B3PW91 predicts that orthorhombic Ga2Ru (space group Fddd, orthorhombic) (+1% (001) biaxial strain) has a calculated smallest direct gap of 1.880 eV.

MACE-MPA-0 (machine-learned potential) predicts that In5AlP3Sb3 (space group P3m1) has a shear modulus (Hill average) of 18.81 GPa, a Young's modulus (Hill average) of 50.24 GPa, an elastic constant C11 of 79.60 GPa, an elastic constant C12 of 36.76 GPa, an elastic constant C13 of 33.06 GPa and an elastic constant C33 of 94.12 GPa.

PET-OMat-S (machine-learned potential) gives cubic Co3Sb (space group Pm-3m, cubic) a formation energy of 0.09 eV/atom.

evGW0@r²SCAN predicts that orthorhombic Al4BaPbSe4Te4 (space group C222, orthorhombic) (in the BaCaAl4Se4Te4 lattice) has a calculated smallest direct gap of 2.845 eV and a median energy of the optical transitions of 5.489 eV.

PET-OMat-S (machine-learned potential) gives rhombohedral Cu2NiSn4 (space group R-3m, rhombohedral) a volume of 19.9 Å³/atom.

DFT-r2SCAN gives monoclinic As5GaIn5N (space group Cm, monoclinic) (at 4 gigapascals) a lattice constant a of 20.99 Å, a lattice constant b of 4.057 Å, a lattice constant c of 7.090 Å, a density of 6.031 g/cm³, a mean distance to the nearest neighbour of 2.385 Å and a shortest distance from In to its first shell of neighbours of 2.202 Å.

PET-OMAD-S+D3(BJ) (machine-learned potential) gives monoclinic La2LiO6Ta (space group P2_1/c, monoclinic) (shear strain of +1.2% between the [100] and [010] directions) an energy relative to the unstrained cell of 0.294 meV/atom and a shear stress of 0.601 GPa.

HSE06+D3 gives monoclinic B2O9S2 (space group C2, monoclinic) a shortest distance from O to its first shell of neighbours of 1.375 Å and a longest distance from O to its first shell of neighbours of 1.508 Å.

GLLB-SC gives hexagonal CdMgSe3Zn (space group P6_3mc, hexagonal) (at 3 gigapascals) a mean electron effective mass of 0.15 m_e.

DFT-PBEsol gives a two-dimensional structure of ordered CdSe0.5Te0.5 a work function of 4.72 eV.

DFT (LDA) predicts that tetragonal In3Pd12Sn (space group P4/mmm, tetragonal) (remark: doubtful: it includes the strain energy of another functional's geometry) has a formation energy of -0.45 eV/atom.

MACE-MPA-0+D3(BJ) (machine-learned potential) gives monoclinic Ga2MgS2Se2 (space group C2, monoclinic) a lowest optical phonon at the zone centre (negative if imaginary) of 85.81 cm⁻¹.

vdW-DF2 gives Ag2Zn5Al (space group Pbam) a density of states within about 0.4 eV of the Fermi level of 0.310 states/eV per atom.

TM gives tetragonal Co3Fe3Ni2Pt2 (space group P4mm, tetragonal) (remark: doubtful: it includes the strain energy of another functional's geometry) a formation energy of -0.08 eV/atom.

r²SCAN+D3(BJ) gives monoclinic C6H9InF3NO (space group P2_1/c, monoclinic) (remark: doubtful) a hole mass (harmonic mean over directions) of 7.121 m_e.

DFT-r2SCAN gives monoclinic GeI2SeSr4 (space group P2/m, monoclinic) an onset of strong absorption (10 per μm) of 1.580 eV, a reflectance at 589 nm of 24.19 %, a refractive index at 589 nm of 2.677, an extinction coefficient at 589 nm of 0.778, a refractive index at 193 nm of 2.134 and an extinction coefficient at 193 nm of 1.236.